Computed values

* YPd5Sb [P4/mmm, No. 123]: DFT (PBEsol) wavenumber of the lowest-lying optical phonon at the Brillouin zone centre (negative if imaginary) 102.7 cm-1